InGaO<sub>3</sub> II by r2SCAN+rVV10 with independent particles and HSE06's gap, at long wavelengths -> long-wavelength birefringence in the independent-particle approximation 0.024, static refractive index in the independent-particle approximation 1.94
MgPb<sub>2</sub>Bi<sub>2</sub> in Cmc2<sub>1</sub>, (001) facet by r2SCAN+rVV10 -> surface energy σ 0.4 J/m^2
TaV<sub>3</sub> in Fm-3m, (331) facet by PBEsol -> workfunction 4.2 eV
Sr2RhO4 in I4/mmm by r²SCAN (remark: the magnetic order is undecided) -> total magnetic moment per atom 0.2 μ_B/atom
Sr4As2O in I4/mmm by HSE06 -> V/N 27 A^3/atom
X2-Y2SiO5 in C2/c, (10-1) surface by r2SCAN+rVV10 -> surface energy σ 1.3 J/m^2
AgInSiTe4 in I-4, (101) surface by r2SCAN+rVV10 (remark: may be polar) -> surface energy σ 0.5 J/m^2
spinel ZnGa2O4 in Fd-3m by r2SCAN+rVV10 -> mass density 6.23 g cm⁻³, energy relative to the most stable decomposition products -61 meV/atom, crystal binding energy relative to isolated atoms 4.81 eV/atom; vs measured: density = 6.1544 g/cm³